A loss peak (mostly the O-H stretch of weakly hydrogen-bonded OH bonded to Si) in the infrared difference spectrum (after less before, reacting groups only, field normal to the surface, 20 cm-1 line width) of the step O-SiMe3* + ZrCp(NMe2)3 → O-Zr(C5H5)(NMe2)2* + SiMe3(NMe2) (earlier: SiMe3(NMe2) binds at O-H and loses NMe2 as HNMe2) on α-cristobalite SiO2(101) with a single-silanol density of 4.9 nm⁻² (1.6 nm² cell) was studied in r2SCAN+rVV10 (remark: not checked against measurements; the product may have lower forms), where its infrared intensity lost (per cell, as that of one line of the same height) equals 17 km/mol.
Within r2SCAN+rVV10//rev-vdW-DF2, the reaction Ru(CH2CHCHCH2)(CO)3* → Ru(CH2CHCHCH)(CO)3* + H* on Ru(0001) precovered with 10.1 O per nm² (1.59 nm² cell) (remark: the same calculation in rev-vdW-DF2 missed its lab check on clean surfaces' barriers) is found to have an energy of the transition state relative to the gas-phase reactant of -1.23 eV and an energy of the transition state less that on the clean surface, both relative to the gas of 3.36 eV.
the reaction Co(iPr-amd)2* → Co(CH3CH(CH2)NC(CH3)NCH(CH3)CH3)(iPr-amd)* + H* on Co/Si-terminated CoSi(100) precovered with 0.6 iPr-amd per nm² (1.56 nm² cell, iPr-amd: N,N'-diisopropylacetamidinate) was studied in harmonic transition-state theory on rev-vdW-DF2 (remark: this method missed its lab check on clean surfaces' barriers; the barrier may be far too high, as the path may not begin at the reactant's lowest pose; may be too fast, as any rise to the separated fragments isn't counted), where its log10 of the reaction probability per collision from the gas (300 °C, if the layer doesn't block it) equals 0.0.
Within PBEsol on HSE06 geometries, a Cr-on-La substitution in hexagonal lanthanum(III) oxide (charge -1, spin 2, about C1 symmetry, nucleus: O with 1 Cr at 2.05 Å and 3 La at 2.36 to 2.38 Å, 2.05 Å from the atom with the most spin) is found to have an isotropic ¹⁷O hyperfine coupling a of 1.21 MHz, an axial ¹⁷O hyperfine coupling b (A∥ = a + 2b) of 1.12 MHz, a quadrupole coupling eQVzz/h of ¹⁷O of -2.12 MHz and a net spin on the atom (in its Voronoi cell) of 0.041 electrons.
Antisite C on the Si sublattice complexed with a Mg-on-Si substitution in 4H-carborundum [P63mc, hexagonal] (4H polytype, charge +1, spin 3/2, on the hexagonal site of Si and the quasi-cubic site of Si, about Cs symmetry, nucleus: C with 3 C at 1.42 to 1.55 Å, part of the defect, 2.71 Å from the atom with the most spin) was studied in DFT-HSE06, where its isotropic ¹³C hyperfine coupling a equals 1.97 MHz, its axial ¹³C hyperfine coupling b (A∥ = a + 2b) equals -0.99 MHz, its net spin on the atom (in its Voronoi cell) equals -0.021 electrons and its net p spin on the atom (in its PAW sphere) equals -0.021 electrons.
A substitutional S dopant complexed with a substitutional Si dopant in Ge (germanium) (at the measured lattice, charge +1, spin 1/2, about Cs symmetry, nucleus: Ge with 3 Ge at 2.42 Å, with the most spin) was studied in DFT-HSE06 (remark: the isotropic part lacks core polarization), where its principal ⁷³Ge hyperfine value (smallest in size) equals -144 MHz, its principal ⁷³Ge hyperfine value (middle in size) equals -144 MHz and its principal ⁷³Ge hyperfine value (largest in size) equals -214 MHz.
Within r2SCAN+rVV10, the reaction Hf-O + HCl → Hf-Cl + H-O of one molecule with one Hf-O bond in amorphous phase of HfAl2O5 (at one 2.11 Å bond picked as typical, with the attacked Hf bonded to 7 O, and the leaving O to 2 Al and 1 Hf at angles of 100° and 101° to the bond, in the product) (remark: a learned potential made the glass; other bonds change too; the molecule falls apart with no barrier; the attacked bond doesn't fully break) is found to have a distance from the attacked Hf to the leaving O of 2.50 Å, a distance from the attacked Hf to the molecule's Cl of 2.53 Å, a distance from the molecule's Cl to the transferred H of 2.55 Å and a distance from the leaving O to the transferred H of 0.98 Å.
Within detailed balance with unit sticking on optB88-vdW//rev-vdW-DF2, MoOBr on the Mo/Si-terminated (110) surface of tetragonal MoSi2 (remark: the same calculation in rev-vdW-DF2 missed its lab check on binding energies) is found to have a log10 of the desorption rate constant in s⁻¹ (200 °C) of -38.3, a log10 of the desorption rate constant in s⁻¹ (300 °C) of -28.4 and a log10 of the desorption rate constant in s⁻¹ (400 °C) of -21.4.
the gas-phase abstraction Ga(C2H5)3 + Cl → Ga(C2H4)(C2H5)2 + HCl was studied in collision theory for hard spheres 5 Å across (remark: not checked against measurements; no saddle was found, and the real rate may be far lower; the pair may be trapped as a complex), where its log10 of an upper bound on the rate constant in cm³ molecule⁻¹ s⁻¹ (100 °C, high-pressure limit) equals -9.4, its log10 of an upper bound on the rate constant in cm³ molecule⁻¹ s⁻¹ (200 °C, high-pressure limit) equals -9.3, its log10 of an upper bound on the rate constant in cm³ molecule⁻¹ s⁻¹ (300 °C, high-pressure limit) equals -9.3 and its log10 of an upper bound on the rate constant in cm³ molecule⁻¹ s⁻¹ (400 °C, high-pressure limit) equals -9.3.
the aqueous conversion of [Bi(H3SiO4)2(H2O)3]⁺ (roughly square pyramidal, singlet, ligand bound by 2 O, protonated at O ×6) to [Bi(H3SiO4)2(H2O)2]⁺ (seesaw, singlet, ligand bound by 2 O, protonated at O ×6) (balanced by liquid water; ligand, in any protonation state: silicate) was studied in LC-ωPBE-D3(BJ)/SMD//B3LYP-D4 with no outer waters (remark: not checked against measurements), where its standard Gibbs energy change at 25 °C equals 12.4 kJ/mol.
An O atom (bonded to C; one of 2 alike) of intact adsorbed CoCp(CO)2 on Ir(111), with a quarter layer of O in fcc hollows (2×2) (coverage 0.98 per nm²) was studied in r2SCAN ΔSCF on r2SCAN+rVV10 geometries (remark: its lab check passed, but had no case like this; at best metastable, as a reacted form is lower; a bond of the surface opens), where its core-level O 1s binding energy (from the Fermi level, calibrated to one measured line) equals 531.14 eV.
the reaction AlH3(N(CH3)3)* → AlH2(N(CH3)3)* + H* on Al/Cu-terminated θ-CuAl2(101) was studied in harmonic transition-state theory on optB88-vdW//rev-vdW-DF2 (remark: the same calculation in rev-vdW-DF2 missed its lab check on barriers; a bond is so stretched that an adsorbate may be little more than its pieces; the path may not begin at the reactant's pose; it probably has a faster way to split), where its log10 of the forward rate constant in s⁻¹ (200 °C) equals 10.5, its log10 of the forward rate constant in s⁻¹ (300 °C) equals 10.9 and its log10 of the forward rate constant in s⁻¹ (400 °C) equals 11.2.
A C atom (in C2H6N; bonded to 3 H and N; one of 2 alike) of the adsorbed product of the step Ti(NMe2)4 → Ti(NMe2)3* + NMe2* on bare Si(100), with buckled dimers (p(2×2)) (coverage 0.85 per nm²) was studied in HSE06 ΔSCF on r2SCAN+rVV10 geometries (remark: not checked against measurements; the product may have lower forms), where its core-level C 1s binding-energy shift (relative to C bonded to 3 H and N in gaseous Ti(NMe2)4, a mean over 8 such atoms) equals -0.33 eV.
Within DFT-r2SCAN, Ti2N (dititanium nitride) [P42/mnm, tetragonal] (anti-rutile-type structure, in shear on (010) along [001], other stresses relaxed) is found to have a strain normal to the plane (at 18.4% shear strain) of 3.4 %, a strain normal to the plane (at 19.2% shear strain) of 4.2 % and a strain normal to the plane (at 21% shear strain) of 5.4 %.
The band of the Hf-O stretch of O bonded to three Hf and Mo (mixed with the Mo-O stretch of O bonded to three Hf and Mo; one mode per cell) at the reacting site after the step MoCl5 → MoCl4* + Cl* on bare monoclinic HfO2 (-111) slab (1.3 nm² cell) was studied in DFT-PBEsol (remark: such values missed their lab check in r2SCAN+rVV10; the product may have lower forms; less sure, as it couples to atoms that were held), where its harmonic wavenumber equals 506 cm-1.
An ordered monolayer of the thiol C10H5F17S (R-SH → RS* + ½ H2, R = 1H,1H,2H,2H-perfluorodecyl) on bare Ni(111) (2.4 molecules per nm², 1 per cell) was studied in rev-vdW-DF2 (remark: this kind of calculation missed its lab check), where its monolayer thickness (from the uncoated surface's top atom to the molecules', not counting H) equals 10.4 Å.